compound & system & theory & remark & result \\
\hline
bare Ru(0001) surface & reaction Ru(chd)(CO)3 → Ru(chd)(CO)2* + CO* (Ru(chd)(CO)3 = tricarbonyl(1,3-cyclohexadiene)ruthenium) at a full inhibitor layer of aniline (bound by aniline → C6H6N* + ½ H2; 1.9 per nm²), 1.57 nm² cell & rev-vdW-DF2//r²SCAN+rVV10 & not checked against measurements & reaction energy with the products still adsorbed, referenced to the separated reactants -3.92 eV \\
the reaction CH3Cl* → CH3* + Cl* on Mo(110) & - & optB88-vdW//rev-vdW-DF2 & not checked against measurements & ΔE of reaction with adsorbates at infinite separation -2.45 eV \\